Simulation summary

Task: estimate the r2SCAN result for Ti8AlSn2 (space group C2/m).
Answer: principal component of the electric field gradient at the aluminum site 0.67 ×10²¹ V/m², EFG asymmetry (Al) 0.02, magnitude of the Al quadrupole coupling constant 2.39 MHz, highest-frequency Al NQR line 0.718 MHz, principal component of the electric field gradient at the tin site 7.58 ×10²¹ V/m² and EFG asymmetry (Sn) 0.13

Task: estimate the r2SCAN result for trigonal Ti10BSb6 (space group #162).
Answer: magnitude of the Sb quadrupole coupling constant 184 MHz and highest-frequency Sb NQR line 49.8 MHz

Task: estimate the r2SCAN+U shifted to the HSE06 gap result for hexagonal RbNiF3 (space group #194).
Answer: ordinary refractive index at 589 nm 1.54 and real part of the refractive index for E ∥ c at 589 nm 1.55

Q: What does r2SCAN give for hexagonal RbAgSeO4 (space group #173)?
A: The basal-plane hole effective mass is 2.7 mₑ.

Q: What does r2SCAN give for tetragonal MnCu3Al4 (space group #123)?
A: The logarithmic volume derivative of the magnetic moment is 1.09 and the B is 128 GPa.

Q: What does r2SCAN+U give for trigonal SrNiOsO6 (space group #149)?
A: The volume magnetization μ_0M is 0.19 T.

Q: What does r2SCAN+rVV10 shifted to the HSE06 gap give for monoclinic CeBr3Cl (space group #12)?
A: The index of refraction at 589 nm for light polarized perpendicular to the ab-plane is 2.82, the index of refraction along a at a wavelength of 589 nm is 3.03 and the refractive index at 589 nm for light polarized along b is 3.42.

Q: What does r2SCAN give for Ta3CuAl2C (space group Fd-3m)?
A: The principal component of the electric field gradient at the tantalum site is -33.6 ×10²¹ V/m², the EFG asymmetry (Ta) is 0.01, the magnitude of the Ta quadrupole coupling constant is 2575 MHz, the highest-frequency Ta NQR line is 552 MHz, the principal component of the electric field gradient at the copper site is 1.93 ×10²¹ V/m² and the EFG asymmetry (Cu) is 0.00.

Q: What does r2SCAN+rVV10 give for monoclinic TbHoCl3 (space group #12)?
A: The volume per atom is 25.2 Å3/atom.

Q: What does r2SCAN give for trigonal YAg2ScO4 (space group #164)?
A: The single-crystal elastic constant C11 is 187 GPa, the single-crystal elastic constant C12 is 67.4 GPa, the single-crystal elastic constant C13 is 82.5 GPa, the single-crystal elastic constant C33 is 305 GPa, the single-crystal elastic constant C44 is 9.8 GPa and the single-crystal elastic constant C14 is -0.8 GPa.

Task: estimate the HSE06 result for monoclinic Ag2ZnZr2F14 (space group #12).
Answer: maximum magnitude of the atomic-sphere moment μ(Ag) 0.61 μ_B

Q: What does r2SCAN give for tetragonal SrScTiPt2 (space group #119)?
A: The Sr-4d N(E_F) per eV per Sr atom is 0.43, the Sc-3d N(E_F) per eV per Sc atom is 0.64, the Ti-3d N(E_F) per eV per Ti atom is 1.36 and the Pt-5d N(E_F) per eV per Pt atom is 0.10.

Q: What does r2SCAN give for orthorhombic SrYAl3O7 (space group #35)?
A: The principal component of the electric field gradient at the strontium site is -7.49 ×10²¹ V/m², the EFG asymmetry (Sr) is 0.57, the magnitude of the Sr quadrupole coupling constant is 55.2 MHz, the highest-frequency Sr NQR line is 8.95 MHz, the principal component of the electric field gradient at the yttrium site is -13.3 ×10²¹ V/m² and the EFG asymmetry (Y) is 0.35.

Q: What does r2SCAN give for Ho2Mo2C3 (space group C2/m)?
A: The compression modulus is 170 GPa.

Q: What does r2SCAN+U+rVV10 give for triclinic MgMn5FeO12 (space group #1)?
A: The effective mass of holes in a direction inclined at 2° to [1−10] is 18 mₑ.

Q: What does r2SCAN+rVV10 give for GeSb2Se4 (space group R-3m)?
A: The magnitude of the Sb quadrupole coupling constant is 18.5 MHz and the highest-frequency Sb NQR line is 5.56 MHz.